crystal & system & theory & remark & distance from the attacked Ge to the leaving S [Å] & distance from the attacked Ge to the molecule's attacking H [Å] & distance from the molecule's attacking H to the transferred H [Å] & distance from the leaving S to the transferred H [Å] \\
\hline
a-GeS$_{2}$ & reaction Ge-S + H2 → Ge-H + H-S of one molecule with one Ge-S bond, reacted configuration for one typical 2.26 Å bond, starting first shell of attacked Ge: 4 S, of departing S: 2 Ge, starting angle at S 82° & r2SCAN+rVV10 & a learned potential made the glass & 3.47 & 1.53 & 3.84 & 1.35 \\